Nb3Ti2N5 (I4/mmm)
functional: PW91
heat of formation: -1.26 eV/atom

Hf2SSe2Te (P3m1), P3m1 order with 30% unlike pairs
functional: PBE+D3(BJ)
heat of formation: -1.29 eV/atom

Ca2Pb3Si3 (P-4m2)
functional: PBEsol
heat of formation: -0.07 eV/atom

Al3NO3 (R-3m)
functional: PBEsol
heat of formation: -2.60 eV/atom

In4AlNP4 (R3m)
functional: PET-OMat-S (machine-learned potential)
heat of formation: -0.10 eV/atom

AgGaSeTe (P4/mmm)
functional: MACE-MPA-0 (machine-learned potential)
heat of formation: -0.18 eV/atom

Cr4AlPbC2 (P-6m2)
functional: PBEsol
heat of formation: 0.04 eV/atom

Pb5C4Ge (R3m)
functional: LAK
remark: doubtful: it includes the strain energy of another functional's geometry
heat of formation: 1.35 eV/atom

HfZrGe2O8 (I-4m2)
functional: r²SCAN
heat of formation: -2.80 eV/atom

TaSi6C7 (R3m)
functional: PBEsol
heat of formation: -0.15 eV/atom

Ge3Sn3C2 (R3m)
functional: PET-OMat-S (machine-learned potential)
heat of formation: 0.46 eV/atom

ZnCdPb2O4 (I4mm)
functional: r²SCAN+rVV10
heat of formation: -1.11 eV/atom

Sr2ScTaO6 (C2/c)
functional: PBE
remark: doubtful: it includes the strain energy of another functional's geometry
heat of formation: -3.20 eV/atom

Mg3Zn3Al4N8 (C2)
functional: PET-OMat-S (machine-learned potential)
heat of formation: -0.74 eV/atom

MgZnSn2O6 (R3)
functional: PW91
remark: doubtful: it includes the strain energy of another functional's geometry
heat of formation: -1.89 eV/atom

FeS (P6_3mc)
functional: r²SCAN
remark: doubtful: it includes the strain energy of another functional's geometry
heat of formation: -0.10 eV/atom
experiment: FeS (troilite, α, P-62c): formation enthalpy = -23.9 kcal/mol, or -0.518 eV/atom

MgZn2O3 (P3m1)
functional: vdW-DF-C09
heat of formation: -2.02 eV/atom

GaAlSb2 (Ima2)
functional: PBE
heat of formation: -0.18 eV/atom

Ti3AlN4 (Pm-3m)
functional: PBE
heat of formation: -1.50 eV/atom

Ga2Al3P3As2 (Imm2)
functional: PBE
heat of formation: -0.49 eV/atom

RuCoCuAl (F-43m)
functional: LDA
remark: doubtful: it includes the strain energy of another functional's geometry
heat of formation: -0.11 eV/atom

SrPbMn4O6 (Cmmm)
functional: PBE
heat of formation: -1.54 eV/atom

AuAl (Pm-3m)
functional: revPBE+D3(BJ)
heat of formation: -0.27 eV/atom
experiment: AuAl (phase not stated): formation enthalpy = -77.4 kJ/mol (assumed ordered)

HfZr2TiSi8 (Cm)
functional: SevenNet-0 (machine-learned potential)
heat of formation: -0.61 eV/atom

rock-salt ZrN (Fm-3m)
functional: PBE
heat of formation: -1.76 eV/atom
experiment: formation enthalpy = -87 kcal/mol (298 K)

IrFe2Pt (P4/mmm)
functional: AM05
remark: doubtful: it includes the strain energy of another functional's geometry
heat of formation: -0.11 eV/atom

Pb4AlGa3Si4H4 (P3m1)
functional: r²SCAN
remark: doubtful: it includes the strain energy of another functional's geometry
heat of formation: 0.27 eV/atom

tetragonal rutile SnO2
functional: PBE
heat of formation: -1.42 eV/atom
experiment: formation enthalpy = -580.7 kJ/mol (tetragonal, 298 K)

Na6S2HCl (C2)
functional: PBEsol
heat of formation: -0.92 eV/atom

monoclinic HfO2 (P21/c)
functional: PBE
remark: doubtful: it includes the strain energy of another functional's geometry
heat of formation: -3.45 eV/atom
experiment: formation enthalpy = -1144.7 kJ/mol, or -3.9547 eV/atom (monoclinic, 298 K)

CuSbTe2 (P-4m2)
functional: PBEsol
heat of formation: 0.10 eV/atom

Co6IrNi (P-6m2)
functional: PBEsol
heat of formation: 0.00 eV/atom